Simulation summary

When Hf-doped Zn₂SnO₄ (P₄₁₂₂), 25% Hf_Sn, 3.1×10²¹ cm⁻³ (periodic dopants in the neutral charge state, lattice vectors of the r2SCAN-relaxed undoped host, spin-orbit effects omitted) is calculated with DFT-r2SCAN (remark: not checked against measurements), the calculated forbidden energy gap of the dopant-free host is 2.006 eV and the calculated eigenvalue gap between occupied and empty bands of the doped system on the k-mesh used is 2.287 eV.
We ran TASK on r²SCAN geometries on GaSb (space group F-43m) doped with 2.7×10²⁰ cm⁻³ Sn occupying 1.56% of the Ga sublattice (ordered neutral dopants, r2SCAN+rVV10 lattice parameters of the pristine host, spin-orbit coupling neglected) (remark: not checked against measurements) and found that its calculated forbidden energy gap of the dopant-free host is 0.906 eV.
When Si₃Ge in the P-4m2 structure with 6.25% substitution of Ge by S (7.5×10²⁰ cm⁻³) (ordered alloy supercell, periodic charge-neutral doping, pristine r2SCAN lattice constants, SOC not included) is calculated with TASK on r²SCAN geometries (remark: not checked against measurements), the calculated forbidden energy gap of the dopant-free host is 0.757 eV.
We ran DFT-r2SCAN on N-site-doped AlN (P63mc, [Se]/([Se]+[N]) = 6.25%, N_Se = 3.0×10²¹ cm⁻³) (periodic dopants in the neutral charge state, lattice vectors of the r2SCAN-relaxed undoped host, spin-orbit effects omitted) (remark: not checked against measurements) and found that its calculated forbidden energy gap of the dopant-free host is 4.882 eV.
When 3C-SiC (space group F-43m) with 1.56% of the Si atoms replaced by S (7.6×10²⁰ cm⁻³) (ordered neutral dopants, r2SCAN lattice parameters of the pristine host, site symmetry -43m, spin-orbit coupling neglected) is calculated with HSE06 on r²SCAN geometries (remark: not checked against measurements), the calculated forbidden energy gap of the dopant-free host is 2.223 eV.
When InGaZnO₄ (space group R3m) doped with 1.4×10²¹ cm⁻³ B on 11.1% of the Zn sites (crystalline, Ga and Zn in distinct layers, ordered neutral dopants, lattice constants fixed at pristine r2SCAN values, dopant site symmetry m, SOC neglected) is calculated with DFT-r2SCAN (remark: not checked against measurements), the calculated forbidden energy gap of the dopant-free host is 1.749 eV.
We ran LAK on r²SCAN geometries on GaAs (F-43m) with F on 6.25% of the As sites (1.4×10²¹ cm⁻³) (ordered uncharged dopants of point symmetry mm2, r2SCAN-optimized lattice of the undoped material, spin-orbit effects ignored) (remark: not checked against measurements) and found that its calculated forbidden energy gap of the dopant-free host is 1.404 eV.
When InAlP2 (P-4m2) with Mg on 12.5% of the Al sites (1.4×10²¹ cm⁻³) (ordered alloy, periodic array of neutral dopants, at the undoped r2SCAN lattice, no spin-orbit coupling) is calculated with DFT-r2SCAN (remark: not checked against measurements), the calculated forbidden energy gap of the dopant-free host is 1.919 eV.
We ran TASK on r²SCAN+rVV10 geometries on 2H-MoSe2 (P63/mmc) with F on 1% of the Se sites (3.2×10²⁰ cm⁻³) (bulk layered crystal, periodic array of neutral dopants, at the undoped r2SCAN+rVV10 lattice, site symmetry m, no spin-orbit coupling) (remark: not checked against measurements) and found that its calculated forbidden energy gap of the dopant-free host is 1.223 eV.
When Hf-doped 2H-MoSe₂ (P63/mmc) with 4.17% of Mo sites substituted (6.7×10²⁰ cm⁻³) (neutral dopants periodically arranged in the layered bulk, cell fixed to the undoped r2SCAN+rVV10 one, spin-orbit interaction omitted) is calculated with HSE06 on r²SCAN+rVV10 geometries (remark: not checked against measurements), the calculated forbidden energy gap of the dopant-free host is 1.388 eV.
When Pb-doped 4H-SiC (P6₃mc, 3.0×10²¹ cm⁻³, 6.25% of C sites substituted) (periodic supercell, dopant charge state q = 0, h site next to 4 Si, undoped r2SCAN cell parameters, site point group 3m, SOC not included) is calculated with LAK on r²SCAN geometries (remark: not checked against measurements), the calculated forbidden energy gap of the dopant-free host is 3.008 eV.
We ran HSE06 on r²SCAN geometries on AlSb (F-43m) with 6.25% of the Sb atoms replaced by Se (1.1×10²¹ cm⁻³) (ordered neutral dopants, r2SCAN+rVV10 lattice parameters of the pristine host, spin-orbit coupling neglected) (remark: not checked against measurements) and found that its calculated forbidden energy gap of the dopant-free host is 1.738 eV.
When GaSb (F-43m) with S on 1.56% of the Sb sites (2.7×10²⁰ cm⁻³) (periodic array of neutral dopants, at the undoped r2SCAN+rVV10 lattice, no spin-orbit coupling) is calculated with LAK on r²SCAN geometries (remark: not checked against measurements), the calculated forbidden energy gap of the dopant-free host is 0.761 eV.
When GaN in the P63mc structure containing 6.1×10²⁰ mercury impurities per cubic centimeter on 1.39% of the gallium lattice positions (periodic dopants in the neutral charge state, lattice vectors of the r2SCAN-relaxed undoped host, spin-orbit effects omitted) is calculated with DFT-r2SCAN (remark: not checked against measurements), the calculated forbidden energy gap of the dopant-free host is 2.326 eV.
We ran TASK on r²SCAN geometries on ZnTe (space group F-43m) doped with 5.6×10²⁰ cm⁻³ Li occupying 3.12% of the Zn sublattice (ordered neutral dopants, r2SCAN+rVV10 lattice parameters of the pristine host, spin-orbit coupling neglected) (remark: not checked against measurements) and found that its calculated forbidden energy gap of the dopant-free host is 2.639 eV.
We ran LAK on r²SCAN geometries on InGaZnO₄ (space group R3m) doped with 1.4×10²¹ cm⁻³ Sr on 11.1% of the Zn sites (crystal with separate Ga and Zn layers, neutral dopants in a periodic supercell, undoped r2SCAN lattice parameters, without SOC) (remark: not checked against measurements) and found that its calculated forbidden energy gap of the dopant-free host is 1.981 eV and its calculated eigenvalue gap between occupied and empty bands of the doped system on the k-mesh used is 2.136 eV.
When MgZnO₂ (Pmc2₁) with 12.5% Mo substitution for Mg (2.6×10²¹ cm⁻³) (ordered alloy, periodic array of neutral dopants, at the undoped r2SCAN lattice, site symmetry 1, no spin-orbit coupling) is calculated with TASK on r²SCAN geometries (remark: not checked against measurements), the calculated forbidden energy gap of the dopant-free host is 3.776 eV.
We ran HSE06 on r²SCAN geometries on vanadium-doped germanium (Fd-3m) with a substitutional dopant concentration of 6.8×10²⁰ cm⁻³ (1.56 at.%) (periodically doped with neutral impurities, r2SCAN cell parameters from before doping, excluding SOC, CB edge read at the L point) (remark: not checked against measurements; the band edge that is followed isn't the host's outermost in this method) and found that its calculated forbidden energy gap of the dopant-free host is 0.734 eV.
We ran HSE06 on r²SCAN geometries on MgZnO₂ (Pmc2₁) with 12.5% Nb substitution for Zn (2.6×10²¹ cm⁻³) (ordered-alloy crystal, periodically repeated neutral dopant, fixed undoped r2SCAN cell, mirror-only (m) site, no spin–orbit coupling) (remark: not checked against measurements) and found that its calculated forbidden energy gap of the dopant-free host is 3.845 eV.
When ZnO (P63mc) with Mo on 6.25% of the Zn sites (2.6×10²¹ cm⁻³) (periodic array of neutral dopants, at the undoped r2SCAN lattice, site symmetry m, no spin-orbit coupling) is calculated with LAK on r²SCAN geometries (remark: not checked against measurements), the calculated forbidden energy gap of the dopant-free host is 1.464 eV.
When Ti_Ga-doped α-Ga₂O₃ (R-3c) at 3.12% Ga-site occupancy (1.3×10^21 cm^-3) (dopants neutral and periodically arranged, cell fixed at undoped r2SCAN, Wyckoff site symmetry 1, no SOC) is calculated with DFT-r2SCAN (remark: not checked against measurements), the calculated forbidden energy gap of the dopant-free host is 3.513 eV.